Calculated properties

Calculations on a (100) slab of CsCuSe (Cmcm) (thickness t = 10.9 Å) with mBEEF yield an electron affinity χ of 1.15 eV. Calculations on the (010) surface of Ga4N3As (Cm) (6.7 Å film) with DFT (LDA) yield an electron affinity χ of 4.46 eV. With HISS, we obtain for a (110) slab of Ba$_2$Cl$_6$Sr (Immm) (thickness t = 8.2 Å) an electron affinity χ of 1.43 eV. Calculations on the (100) surface of AgInGeO4 (I-4) (8.1 Å film) with DFT-r2SCAN yield an electron affinity χ of 5.96 eV. With DFT-PBEsol, we obtain for a (100) slab of Br$_4$F$_2$Rb$_2$V (I4/mmm) (thickness t = 11.2 Å) an electron affinity χ of 5.55 eV. Calculations on the (11-20) surface of Al4AsSb3 (P3m1) (8.5 Å film) with DFT-PBEsol yield an electron affinity χ of 3.90 eV. Calculations on a slab model of the (110) surface of In$_2$PSb (t ≈ 9 Å, outermost P atoms replaced with As) with HISS yield an electron affinity χ of 3.69 eV. Calculations on a (010) slab of PbS$_2$Sn (C2/m) (thickness t = 16.4 Å) with TASK (remark: doubtful: the cells may differ in a second way, such as a distortion that only some of them made, so their differences needn't come from the stated change) yield an electron affinity χ of 2.63 eV.